Simulation summary

wurtzite aluminum nitride (P6₃mc), Ti–Zr defect pair (Ti_Al–Zr_Al), charge -1, spin 1/2, about Cs symmetry, nucleus: N with 3 Al at 1.87 to 1.89 Å, 1 Ti at 2.09 Å and 1 Zr at 2.59 Å, 2.59 Å from the atom with the most spin
functional: r²SCAN on HSE06 geometries
remark: the ground state is unsure; in a test radical the isotropic part was over 25% off the all-electron value
a_iso(¹⁴N): 1.18 MHz
nitrogen-14 anisotropic hyperfine parameter (A∥ − a)/2: 1.87 MHz